Simulation summary

Task: estimate the HSE06 on r2SCAN geometries result for an O atom (bonded to 1 In, 1 Ga and 1 Zn; 3.12 Å from the defect) at interstitial H (charge -1; as H on metal; nearest metals Ga at 1.6 Å, Ga at 2.5 Å, In at 2.7 Å, Ga at 3.2 Å and Ga at 3.8 Å) in low-density amorphous InGaZnO₄ (5.24 g/cm³) (remark: such values missed their lab check; a learned potential made the glass; usually not the lowest form at this charge).
Answer: ¹⁷O QCC (C_Q) 4.67 MHz

Task: estimate the r2SCAN+rVV10//rev-vdW-DF2 result for decomposition of adsorbed CH₃CHCHN(CH₃)CH₃ to adsorbed N(CH₃)₂ and adsorbed CH₃CHCH on Ni/Si-terminated NiSi(111) (remark: the same calculation in rev-vdW-DF2 missed its lab check).
Answer: activation barrier relative to the adsorbed reactant 0.95 eV and transition-state energy referenced to the vapor-phase reactant -1.43 eV

Task: estimate the r2SCAN ΔSCF result for C on Si's site next to a vacancy of O in α-quartz SiO2 (space group P3221) (charge -2, atom: C with 2 O at 1.42 to 1.45 Å and 1 Si at 1.82 Å, part of the defect) (remark: such values missed their lab check).
Answer: C 1s BE shift referenced to the carbon-on-silicon defect with charge 0 -8.88 eV, C 1s BE shift due to initial-state effects, relative to the C-on-Si defect at q = 0 -7.81 eV and final-state relaxation contribution to the C 1s BE shift (reference: C on the Si sublattice at charge 0) -1.07 eV

Task: estimate the RPBE//rev-vdW-DF2 result for the reaction RuCp(CO)* → Ru(CO)* + (Cp)* on Ru(0001) (remark: this method puts whole depositions too far uphill).
Answer: reaction energy with each species adsorbed separately 0.52 eV

Task: estimate the HSE06 hybrid DFT result for a vacancy–O defect pair (V(Si)–Oᵢ) in 4H-SiC (space group P6₃mc) (4H polytype, charge -1, spin 1/2, on the hexagonal site of Si, about Cs symmetry, nucleus: O with 2 C at 1.51 Å, part of the defect, 2.38 Å from the atom with the most spin).
Answer: ¹⁷O isotropic hyperfine coupling constant -94.9 MHz, ¹⁷O axial hyperfine parameter b with A∥ = a + 2b -6.11 MHz, nuclear quadrupole coupling constant of ¹⁷O -13.0 MHz, EFG asymmetry parameter η 0.84, Voronoi atomic spin population ρ 0.049 electrons and s-projected spin magnetization within the atom's PAW sphere 0.010 electrons

Task: estimate the HSE06 (partly with r2SCAN force constants) + T-matrix and Boltzmann transport result for a F interstitial defect (Fᵢ) in diamond cubic Si (space group Fd3̄m) (defect charge -1, concentration 1e20 cm⁻³, carrier-phonon scattering not included) (remark: the same calculation in r2SCAN missed its lab check on dopants that give free carriers).
Answer: mode-averaged phonon-defect scattering rate at ν = 1 THz 0.042 ns⁻¹, mode-averaged phonon-defect scattering rate at ν = 1.5 THz 0.26 ns⁻¹, mode-averaged phonon-defect scattering rate at ν = 2 THz 1.2 ns⁻¹, mode-averaged phonon-defect scattering rate at ν = 3 THz 170 ns⁻¹, mode-averaged phonon-defect scattering rate at ν = 4 THz 84 ns⁻¹ and mode-averaged phonon-defect scattering rate at ν = 6 THz 140 ns⁻¹

Q: What does rev-vdW-DF2 give for the (103) surface of VAl3 (space group I4/mmm) (outer planes as cut: Al/Al/Al/V at depths of 0.0/0.6/1.1/1.7 Å, axes: 3.8 × 3.8 × 8.3 Å) (remark: not checked against measurements)?
A: The electron work function is 3.96 eV.

Q: What does HSE06 ΔSCF on r2SCAN+rVV10 geometries give for a C atom (bonded to 2 H and 2 C; C-C 1.52 Å) of gaseous butanol (BuOH) (isolated gas-phase molecule)?
A: The binding energy Eb of the carbon 1s level with respect to the vacuum level on a scale anchored to one measured peak is 290.41 eV and the XPS chemical shift of C 1s vs. C bonded to 4 H in CH₄(g) is -0.43 eV.